At the LDA level, C-site S in WMoC2 in P-3m1 (1 in 18) shows a unit cell dimension a of 2.897 Å, a unit cell dimension c of 5.726 Å, an average bond length at the dopant site (6 nearest neighbors) of 2.311 Å and a change in average atomic volume of 1.863 %.
At the HSE06@PBE level, the (001) facet of rock-salt CsCl in Fm-3m (10.4 Å film) shows a conduction band minimum below the vacuum level of 0.89 eV.
At the PBE level, a sheet of MoSe2 shows a theoretical widest DOS gap near the Fermi level E_F of 1.435 eV and a theoretical HOMO-LUMO energy gap ΔE_HL of 1.435 eV.
Experimentally, bulk Bi2O3 (δ) has a band gap of 2.75 eV (indirect). According to HSE06@PBE, the (001) facet of epsilon-Bi2O3 (5.6 Å film) has a theoretical energy gap of 2.53 eV.
At the rev-vdW-DF2 level, a sheet of InGaSSe in R3m (1 layer) (remark: doubtful: it includes the strain energy of another functional's geometry) shows a ΔH_f of -0.51 eV per atom.
According to MACE-MPA-0+D3(BJ) (machine-learned potential), an isolated sheet of InSbSe3 in R3m (1 layer) has a ΔH_f of -0.37 eV per atom.
At the PBE level, Ni-site Cu (site 2 of 2) in MgNi4S8 in R-3m (1 in 8) shows a substitution energy E_sub of 0.61 eV.
At the rev-vdW-DF2 level, PdTaNbS6 in Cm shows a DOS within ~0.2 eV of E_F of 0.161 states/eV per atom.